Computed values

At the LDA+U level, VNbTa2O10 in Pm, monoclinic (remark: doubtful: the cell and its end members may not have kept one structure) shows an energy of mixing from TaNbO5 and TaVO5 in the Pmc21 structure of -7.229 meV/atom.